Simulation summary

formula	symmetry	system	functional	result
trigonal Cu₂Al₃	P3̄m1	Fe(Al) center (11-fold site), 1 of 18 replaced	GGA-PBEsol	density of states within about 0.4 eV of the Fermi level 0.285 states/eV per atom; spin polarisation near the Fermi level -15.71 %; net spin moment of the cell 1.108 μB; largest spin moment on one atom 1.305 μB
Pd3Bi2S2	I213	W substituting for Bi, 1 in 8	BEEF-vdW	density of states within about 0.4 eV of the Fermi level 0.475 states/eV per atom
hexagonal MgCu₃Ga₂	P6₃/mmc	-	mBEEF	density of states within about 0.4 eV of the Fermi level 0.273 states/eV per atom
monoclinic Ta₃WC₄	C2/m	-	HISS+SOC	density of states within about 0.4 eV of the Fermi level 0.278 states/eV per atom
tetragonal MgSc₃Pd₁₂	P4/mmm	neutral V(Sc) center (site 2 of 2), 32-atom supercell	GGA-PBEsol	density of states within about 0.4 eV of the Fermi level 0.827 states/eV per atom
trigonal Ti₃NiS₆	P3̄1c	-	GFN1-xTB (tight binding)	density of states within about 0.4 eV of the Fermi level 1.987 states/eV per atom
cubic Ni₃CuAl₄	Im3̄m	Zn(Al) center, 1 of 16 replaced	optPBE-vdW	density of states within about 0.4 eV of the Fermi level 0.374 states/eV per atom
Nb2V2CN3	P3m1	neutral N interstitial, 32-atom cell	MGGAC	density of states within about 0.4 eV of the Fermi level 0.353 states/eV per atom